First-principles data

r2SCAN+SOC run on Ti₅Mo₃C₂N₂ (C2), neutral nitrogen vacancy (VN), 36-atom cell, from the pure elements (remark: doubtful: it includes the strain energy of another functional's geometry) finished: defect formation energy = 3.8 eV
LDA run on UHg₂ (P6/mmm), (11-20) slab, 7.6 Å film finished: density of states within about 0.2 eV of the Fermi level = 2.375 states/eV per atom, spin polarisation near the Fermi level = 58.39 %, largest spin moment on one atom = 2.555 μB
r2SCAN run on RbK5P2 (P3m1), (11-20) surface, 11.3 Å film finished: surface energy = 0.3 J/m²
PBEsol run on NbPdGe (Pnma) finished: energy of formation = -0.6 eV per atom